Simulation summary

Formula, Space group, Functional, Remark, Result
SrMnCuP2, "I-4m2, tetragonal", r²SCAN, not the ground state; doubtful, modulus of rigidity (Hill average) 32.32 GPa; polycrystalline Young's modulus (Hill) 83.31 GPa; elastic tensor component C11 146.9 GPa; elastic tensor component C12 27.27 GPa; elastic tensor component C13 45.59 GPa; elastic tensor component C33 78.17 GPa
scheelite-type hafnium germanate, -, PET-OMAD-S (machine-learned potential), -, modulus of rigidity (Hill average) 94.84 GPa; polycrystalline Young's modulus (Hill) 249.9 GPa; elastic tensor component C11 419.1 GPa; elastic tensor component C12 176.3 GPa; elastic tensor component C13 138.0 GPa; elastic tensor component C33 334.3 GPa
La2AlCd, "P4/mmm, tetragonal", PET-OMat-S (machine-learned potential), -, modulus of rigidity (Hill average) 25.00 GPa; polycrystalline Young's modulus (Hill) 63.40 GPa; elastic tensor component C11 63.69 GPa; elastic tensor component C12 33.27 GPa; elastic tensor component C13 37.64 GPa; elastic tensor component C33 65.60 GPa
MgCdZn4Te6, "Pmm2, orthorhombic", PET-OMat-S+D3(BJ) (machine-learned potential), -, modulus of rigidity (Hill average) 17.63 GPa; polycrystalline Young's modulus (Hill) 46.78 GPa; polycrystalline Poisson's ratio ν (Hill average) 0.326; longitudinal acoustic velocity (polycrystalline average) 3.570 km s⁻¹; shear sound speed (polycrystalline) 1.813 km s⁻¹; Debye temperature from elastic constants 194.6 K
ordered Mg0.5Hg0.5Se0.5Te0.5, "R3m, rhombohedral", PET-OMAD-S (machine-learned potential), -, modulus of rigidity (Hill average) 10.52 GPa; polycrystalline Young's modulus (Hill) 29.06 GPa; elastic tensor component C11 62.08 GPa; elastic tensor component C12 36.72 GPa; elastic tensor component C13 28.05 GPa; elastic tensor component C33 57.23 GPa
Zr2Ti2SnSb, "I4mm, tetragonal", PET-OMAD-S (machine-learned potential), -, modulus of rigidity (Hill average) 37.84 GPa; polycrystalline Young's modulus (Hill) 101.7 GPa; elastic tensor component C11 127.5 GPa; elastic tensor component C12 107.7 GPa; elastic tensor component C13 82.53 GPa; elastic tensor component C33 184.0 GPa
Y2CoPtC, "P4/mmm, tetragonal", PET-OMat-S (machine-learned potential), -, modulus of rigidity (Hill average) 52.75 GPa; polycrystalline Young's modulus (Hill) 138.1 GPa; elastic tensor component C11 212.0 GPa; elastic tensor component C12 60.18 GPa; elastic tensor component C13 52.70 GPa; elastic tensor component C33 348.1 GPa
wolframite-type gallium niobate, -, PET-MAD-S 1.6 (machine-learned potential), -, modulus of rigidity (Hill average) 76.33 GPa; polycrystalline Young's modulus (Hill) 203.4 GPa; relative energy E_rel (reference: C2/m structure) -13.69 meV atom⁻¹; polycrystalline Poisson's ratio ν (Hill average) 0.333; longitudinal acoustic velocity (polycrystalline average) 7.169 km s⁻¹; shear sound speed (polycrystalline) 3.590 km s⁻¹
KBrCl2, P63/mmc, PET-MAD-S 1.6 (machine-learned potential), -, modulus of rigidity (Hill average) 1.30 GPa; polycrystalline Young's modulus (Hill) 3.77 GPa; elastic tensor component C11 12.25 GPa; elastic tensor component C12 8.22 GPa; elastic tensor component C13 11.87 GPa; elastic tensor component C33 27.92 GPa
LaMn2Ge2N, Cmmm, PET-OMat-S (machine-learned potential), -, modulus of rigidity (Hill average) 52.43 GPa; polycrystalline Young's modulus (Hill) 132.4 GPa; polycrystalline Poisson's ratio ν (Hill average) 0.263; longitudinal acoustic velocity (polycrystalline average) 4.785 km s⁻¹; shear sound speed (polycrystalline) 2.713 km s⁻¹; Debye temperature from elastic constants 357.5 K
SrMgGa3, "I-4m2, tetragonal", SevenNet-0 (machine-learned potential), -, modulus of rigidity (Hill average) 10.77 GPa; polycrystalline Young's modulus (Hill) 29.63 GPa; elastic tensor component C11 52.01 GPa; elastic tensor component C12 29.06 GPa; elastic tensor component C13 32.79 GPa; elastic tensor component C33 65.70 GPa
Ca4BiTeSBr, I-4m2, PBEsol, -, modulus of rigidity (Hill average) 24.67 GPa; polycrystalline Young's modulus (Hill) 61.22 GPa; maximum zone-centre vibrational frequency of the computational cell 219.8 1/cm; formation energy referenced to the I4/mmm phases of Ca4BiTe2Br and Ca4BiS2Br 2.494 meV atom⁻¹; polycrystalline Poisson's ratio ν (Hill average) 0.241; longitudinal acoustic velocity (polycrystalline average) 4.051 km s⁻¹
CsBiSTe, R3m, PBEsol, -, modulus of rigidity (Hill average) 17.31 GPa; polycrystalline Young's modulus (Hill) 44.14 GPa; elastic tensor component C11 56.09 GPa; elastic tensor component C12 17.26 GPa; elastic tensor component C13 22.42 GPa
Ra2TlTaO6, "Fm-3m, cubic", PET-MAD-S 1.6 (machine-learned potential), -, modulus of rigidity (Hill average) 69.46 GPa; polycrystalline Young's modulus (Hill) 174.5 GPa; elastic tensor component C11 230.8 GPa; elastic tensor component C12 63.43 GPa; elastic tensor component C44 61.33 GPa; polycrystalline Poisson's ratio ν (Hill average) 0.256
CaMgRh2Ge2, "P-3m1, trigonal", PET-OMat-S (machine-learned potential), -, modulus of rigidity (Hill average) 44.64 GPa; polycrystalline Young's modulus (Hill) 113.0 GPa; elastic tensor component C11 187.6 GPa; elastic tensor component C12 73.77 GPa; elastic tensor component C13 34.37 GPa; elastic tensor component C33 106.5 GPa
SrNi2Zn3, P6/mmm, PET-OMat-S (machine-learned potential), -, modulus of rigidity (Hill average) 36.14 GPa; polycrystalline Young's modulus (Hill) 93.84 GPa; elastic tensor component C11 110.9 GPa; elastic tensor component C12 44.93 GPa; elastic tensor component C13 65.59 GPa; elastic tensor component C33 137.2 GPa
BaCu2Si, "R-3m, rhombohedral", MACE-MPA-0 (machine-learned potential), -, modulus of rigidity (Hill average) 28.90 GPa; polycrystalline Young's modulus (Hill) 74.01 GPa; elastic tensor component C11 144.0 GPa; elastic tensor component C12 47.67 GPa; elastic tensor component C13 16.51 GPa; elastic tensor component C33 84.46 GPa
PbCu2O3, "Cmmm, orthorhombic", MACE-MPA-0 (machine-learned potential), -, modulus of rigidity (Hill average) 26.92 GPa; polycrystalline Young's modulus (Hill) 72.75 GPa; polycrystalline Poisson's ratio ν (Hill average) 0.351; longitudinal acoustic velocity (polycrystalline average) 3.976 km s⁻¹; shear sound speed (polycrystalline) 1.905 km s⁻¹; Debye temperature from elastic constants 263.0 K
Cu2CdCl4, P-42m, PET-OMAD-S (machine-learned potential), -, modulus of rigidity (Hill average) 7.64 GPa; polycrystalline Young's modulus (Hill) 20.71 GPa; elastic tensor component C11 28.73 GPa; elastic tensor component C12 20.99 GPa; elastic tensor component C13 21.04 GPa; elastic tensor component C33 31.16 GPa
Ba4AsSe2I, "P2/m, monoclinic", PET-MAD-S 1.6+D3(BJ) (machine-learned potential), -, modulus of rigidity (Hill average) 19.40 GPa; polycrystalline Young's modulus (Hill) 49.12 GPa; polycrystalline Poisson's ratio ν (Hill average) 0.266; longitudinal acoustic velocity (polycrystalline average) 3.500 km s⁻¹; shear sound speed (polycrystalline) 1.975 km s⁻¹; Debye temperature from elastic constants 194.6 K
Al2Ga2GeSb2Te, "C2, monoclinic", HISS+SOC, -, modulus of rigidity (Hill average) 36.13 GPa; polycrystalline Young's modulus (Hill) 89.79 GPa; maximum zone-centre vibrational frequency of the computational cell 367.8 1/cm; formation energy referenced to the I-42m phases of Ga4GeSb2Te and Al4GeSb2Te 1.920 meV atom⁻¹; polycrystalline Poisson's ratio ν (Hill average) 0.243; longitudinal acoustic velocity (polycrystalline average) 4.708 km s⁻¹
ZrVRu2, "P4/mmm, tetragonal", MACE-MPA-0 (machine-learned potential), -, modulus of rigidity (Hill average) 71.82 GPa; polycrystalline Young's modulus (Hill) 192.2 GPa; elastic tensor component C11 292.7 GPa; elastic tensor component C12 164.4 GPa; elastic tensor component C13 152.2 GPa; elastic tensor component C33 262.3 GPa
CrVO4-type gallium phosphate, -, PBEsol, -, modulus of rigidity (Hill average) 75.67 GPa; polycrystalline Young's modulus (Hill) 185.8 GPa; polycrystalline Poisson's ratio ν (Hill average) 0.228; longitudinal acoustic velocity (polycrystalline average) 6.992 km s⁻¹; shear sound speed (polycrystalline) 4.151 km s⁻¹
silver gallium telluride, "I-42d, tetragonal", PET-OMAD-S (machine-learned potential), -, modulus of rigidity (Hill average) 17.34 GPa; polycrystalline Young's modulus (Hill) 46.22 GPa; elastic tensor component C11 61.88 GPa; elastic tensor component C12 39.33 GPa; elastic tensor component C13 38.42 GPa; elastic tensor component C33 57.93 GPa